crystal	functional	mean coordination number ⟨r⟩
melt-quenched amorphous Te0.448Ge0.31Ga0.13Se0.112	a learned potential	3.05